DFT results

Formula & Symmetry & Functional & Remark & Result \\
\hline
ordered CuIn0.5Ga0.5O2 & R-3m & vdW-DF3-opt2 & doubtful & harmonic mean of the directional hole effective masses 2.720 mₑ \\
Ba2CdH6 & I4/mmm & SCAN+rVV10 & - & atomic volume 14.6 Å³ per atom \\